Task: estimate the HSE06 result for O-site Cl adjacent to Ga-site Li (ClO–LiGa) in monoclinic Ga2O3 (charge 0, spin 1/2, on the Ga site with 4 O at a mean 1.84 Å and the O site with 3 Ga at a mean 1.91 Å, about C1 symmetry, nucleus: Cl with 1 Li at 2.27 Å and 2 Ga at 2.33 to 2.35 Å, part of the defect, 3.01 Å from the atom with the most spin) (remark: the isotropic part lacks core polarization; in a test radical the isotropic part was over 25% off the all-electron value).
Answer: smallest-magnitude principal component of A(³⁵Cl) -0.69 MHz, ³⁵Cl principal hyperfine coupling constant of intermediate magnitude -0.70 MHz and chlorine-35 hyperfine interaction principal value of greatest magnitude 7.23 MHz

Task: estimate the RPBE on r2SCAN geometries result for Pd on Zr's site in ZrSi2 (Cmcm) (rich limits set by the pure elements or spontaneous vacancies, ignoring other compounds) (remark: not checked against measurements).
Answer: solution energy of Pd under Zr-rich conditions, relative to bulk Pd 2.19 eV and solution energy of Pd under Si-rich conditions, relative to bulk Pd 0.53 eV

Task: estimate the harmonic transition-state theory on rev-vdW-DF2 result for the reaction I2* → 2 I* on Al/Ni-terminated NiAl(110) (remark: this method missed its lab check on barriers; no saddle, as the path falls straight to the products; a reactant or product has no intact minimum).
Answer: log10 of the reverse rate constant in s⁻¹ at 300 °C, per site at unit coverages -4.2

Q: What does harmonic transition-state theory on RPBE//rev-vdW-DF2 give for the reaction HCHO* → CH2* + O* on Ir(111) precovered with 1.9 (MeCp) per nm² (1.61 nm² cell) (remark: any barrier to entering the layer is left out)?
A: The log10 of the reactive sticking coefficient at 300 °C, neglecting site blocking by the layer is -13.0.

Task: estimate the HSE06 result for O-site F adjacent to Hf-site Ti (FO–TiHf) in polar orthorhombic HfO2 (Pca21, no. 29) (charge +2, spin 1/2, on the O site with 3 Hf at a mean 2.10 Å, about C1 symmetry, nucleus: Hf with 7 O at 2.02 to 2.33 Å, 2.33 Å from the atom with the most spin) (remark: hardly checked against measurements for such a metal; the electron may be partly the host's own; the isotropic part lacks core polarization).
Answer: hafnium-177 hyperfine interaction tensor eigenvalue closest to zero -6.40 MHz, ¹⁷⁷Hf HFC principal value Aii (second largest in magnitude) -7.32 MHz and principal component of A(¹⁷⁷Hf) with the largest absolute value -7.58 MHz

Q: What does HSE06 give for Y_W + H adatom pair in a suspended 2H-WS2 monolayer (remark: the same atoms are lower as another defect; such sites, shapes and spins missed their lab check)?
A: The Bader charge of the Y atom in charge state -1 is 1.74 e, the distance from H to the nearest S atom, charge state q = -1 is 1.35 angstrom, the H height above the top atomic layer in charge state -1 is 1.16 angstrom, the Bader charge of the H atom in charge state -1 is 0.06 e, the overall spin moment when the charge is -2 is 0.0 μ_B and the distance from Y to the nearest H atom, charge state q = -2 is 2.18 angstrom.

Q: What does a mean-field microkinetic model on RPBE//rev-vdW-DF2 (worse than guessing on published processes) give for thermal ALD of CuAl2 on Al/Cu-terminated θ-CuAl2(101) from [Cu(Me-amd)]2, then Al(N(CH3)2)3, then H2 (doses: 10 Pa for 2 s then 100 Pa for 10 s then 100 Pa for 10 s, with 5 s purges, Me-amd: N,N'-dimethylacetamidinate) (remark: this model missed its lab check; growth from the precursor alone may be false; the precursor already loosens a ligand as it lands; the model has no sink for the precursor's carbon, so any that stays limits growth; saturation is unsure, as dense layers rebuild the surface; self-limited growth, off the film's composition, with solid C favoured; growth that counts as self-limited may still rise with the dose)?
A: The net GPC (Al, 400 °C) is 0.00 atoms/nm² and the net GPC (Cu, 400 °C) is 22 atoms/nm².

Task: estimate the HSE06 result for As-site S adjacent to a H interstitial defect (S_As–H_i) in zinc-blende GaAs (net magnetization 0 μB (q = +2), 1 μB (q = +1), metastable geometry for q = +2) (remark: one charge is never the lowest (negative U); the pair isn't bound at some charges; such barriers missed their lab check, and real ones can be far lower).
Answer: classical hole-capture energy barrier from the crossing of the configuration-coordinate curves, initial charge +1 0.03 eV and non-radiative hole-capture barrier by Marcus theory, starting from charge state +1 0.01 eV

Q: What does r2SCAN+rVV10 give for a free-standing (011) film of 8 cation layers cut from monoclinic (P21/c) Hf0.5Zr0.5O2 (Hf and Zr in alternate planes, with 3 × (O replaced by 2 F) on each face per 38 Å² cell) (remark: not checked against measurements)?
A: The mean bond length of F bound to 4 cations inside the film is 2.41 angstrom and the Bader charge of interior F coordinated by 4 cations, averaged is -0.81 e.

Q: What does LAK on r2SCAN geometries give for an O atom (bonded to 2 In, 1 Ga and 1 Zn at 1.98 to 2.21 Å) in amorphous phase of In-Ga-Zn-O with 2:3:1 cation stoichiometry (no defects, quench #8) (remark: such values missed their lab check; a learned potential made the glass)?
A: The electric quadrupole coupling constant C_Q of the O-17 nucleus is -2.60 MHz.

Task: estimate the optB88-vdW//rev-vdW-DF2 result for the reaction SiBr2I* → SiBrI* + Br* on Si/Ti-terminated C54-TiSi2(131) (axes a < b < c) (remark: the same calculation in rev-vdW-DF2 missed its lab check).
Answer: forward activation barrier from the adsorbed reactant 0.12 eV

Task: estimate the optB86b-vdW on r2SCAN geometries result for dissolved W in Mo3Si (Pm-3n) (rich limits set by the pure elements or spontaneous vacancies, ignoring other compounds) (remark: not checked against measurements).
Answer: equilibrium Ea for interstitial diffusion from the ground-state site, Mo-rich 8.53 eV and equilibrium Ea for interstitial diffusion from the ground-state site, Si-rich 8.94 eV

Task: estimate the PBEsol ΔSCF on r2SCAN+rVV10 geometries result for an N atom (bonded to H and 2 Si, and to Si of the surface) of intact adsorbed SiMe3(NHSiMe3) on bare β-Si3N4(0001) (coverage 0.67 per nm²) (remark: not checked against measurements; the surface is metastable, as it has a lower form; at best metastable, as a reacted form is lower).
Answer: N 1s core-level shift relative to N bonded to H and 2 Si in gas-phase SiMe3(NHSiMe3) 2.00 eV

Task: estimate the r2SCAN result for W substituting for Al at the coincidence interface of Al3Sc(111) with Ta-terminated WC-type TaN(0001) (one solute atom per 0.87 nm², matched at 1:4 surface cells, rotated by 0°, TaN strained by -1.6% and -1.6%) (remark: this method missed its lab check; an idealized interface, with no sites tried inside the TaN; the host has moments that may be an artifact; the conductor would break within itself first).
Answer: Rice-Wang strengthening energy per solute atom (positive = strengthening, negative = embrittling), solute remaining on the TaN surface 1.71 eV and change in work of separation per unit area, solute on the TaN fracture surface 0.32 J/m^2

Q: What does HSE06 ΔSCF on r2SCAN+rVV10 geometries give for a C atom (bonded to 2 H, N and C) of intact adsorbed HNEtMe on bare (0001) surface of α-Al2O3 (0.73 nm⁻² coverage)?
A: The C 1s BE (vs. E_vac of the adsorbate-free surface, one-point calibration to experiment) is 291.70 eV.

Q: What does optB88-vdW//rev-vdW-DF2 give for the reaction Si2Cl6* → 2 SiCl3* on Si-terminated PtSi(011) (axes b < a < c) precovered with 3.8 CH3 per nm² (1.58 nm² cell) (remark: the same calculation in rev-vdW-DF2 missed its lab check on clean surfaces' barriers; the path may rise further; only an estimate, as no saddle converged; further bonds break past the saddle)?
A: The forward activation barrier from the adsorbed reactant is 0.50 eV and the transition-state level on the energy profile, with the gas-phase reactant as zero is -0.30 eV.

Task: estimate the HSE06 result for Sn-site Rh (RhSn) in tetragonal rutile SnO2 (charge +1, spin 1, about D2h symmetry, nucleus: Sn with 6 O at 2.06 to 2.07 Å, 4.77 Å from the atom with the most spin, mean of 4 alike) (remark: the isotropic part lacks core polarization).
Answer: tin-119 hyperfine tensor eigenvalue with the smallest absolute value 1.83 MHz, intermediate-magnitude principal value of the ¹¹⁹Sn hyperfine tensor 2.54 MHz and largest-magnitude ¹¹⁹Sn A-tensor principal component 2.57 MHz

Q: What does r2SCAN give for vacancy-assisted Mg migration in HfC (hafnium carbide) (Fm-3m, no. 225) (Hf-substitutional, in a pair with V_Hf, rich limits at Δμi = 0 or zero vacancy formation energy, whichever is reached first, without other compounds) (remark: this method missed its lab check; a lower path may be missing; diffusion in real samples may be far faster)?
A: The diffusion activation energy at the equilibrium vacancy concentration under Hf-rich conditions is 11.74 eV and the diffusion activation energy at the equilibrium vacancy concentration under C-rich conditions is 10.30 eV.

Q: What does rev-vdW-DF2 give for the reaction Al(CH3)2F* → Al(CH3)2* + F* on Pt(111) (remark: the barrier may be far too high, as the path may not begin at the reactant's lowest pose; a reactant or product has no intact minimum)?
A: The Al-F separation at the saddle point for the dissociating bond is 3.02 angstrom, the absolute value of the transition-state imaginary frequency, frozen slab is 11 cm-1, the Bader charge on the adsorbate in the transition state (net) is 0.82 e and the change in forward activation energy on including zero-point energy is -0.04 eV.

Q: What does r2SCAN+rVV10//rev-vdW-DF2 give for the surface reaction Si2H6* → SiH3SiH2* + H* over CoSi(100) (Co/Si termination) at an iPr-amd coverage of 1.3 per nm² (1.56 nm² cell, iPr-amd: N,N'-diisopropylacetamidinate) (remark: the same calculation in rev-vdW-DF2 missed its lab check on clean surfaces' barriers; the slab's lower magnetic state isn't used; the clean surface's cell may differ in width)?
A: The transition-state energy relative to that on the clean surface, both referenced to the gas phase is 0.33 eV.

Q: What does LDA give for KNbO3 (perovskite) ((111) thin film under +2% biaxial strain, SG Cm, pseudocubic a ≤ b ≤ c) (remark: the same calculation in PBEsol on the r2SCAN+rVV10 structure missed its lab check)?
A: The optical dielectric constant ε_opt (E ∥ a) is 5.56, the high-frequency dielectric constant along b is 5.63 and the ε∞ (E ∥ c) is 5.63.

Task: estimate the BEEF-vdW on rev-vdW-DF2 geometries result for an ordered monolayer of the carboxylic acid C13H26O2 (R-COOH → RCOO* + ½ H2, R = dodecyl) on bare CoSi2(111), ending in a Si-Co-Si trilayer (4.1 molecules per nm², 2 per cell) (remark: not checked against measurements).
Answer: average reaction energy per adsorbate (uncoated surface and gas as reference, negative = favourable) -1.91 eV and work function of the unfunctionalized surface 5.37 eV

Q: What does HSE06 give for Si-site Fe (FeSi) in zinc-blende SiGe (F-43m, no. 216) (an ordered alloy, charge -1, spin 5/2, about Td symmetry, nucleus: Si with 4 Ge at 2.39 to 2.40 Å, 7.85 Å from the atom with the most spin, mean of 12 alike) (remark: the ground state is unsure)?
A: The Voronoi spin population of the atom is 0.008 electrons, the s-projected spin magnetization within the atom's PAW sphere is 0.001 electrons and the spin-up minus spin-down p occupation in the atom's PAW sphere is 0.003 electrons.

Task: estimate the RPBE//rev-vdW-DF2 result for the elementary step HCOOH* → CHOH* + O* on the Rh(111) surface precovered by 2.5 Me-amd nm⁻² (1.57 nm² cell, Me-amd: N,N'-dimethylacetamidinate) (remark: the barrier may be too high, as the path starts above the reactants' lowest state; the clean surface's value is doubtful; the clean surface's cell may differ in width).
Answer: transition-state energy relative to that on the clean surface, both referenced to the gas phase 0.22 eV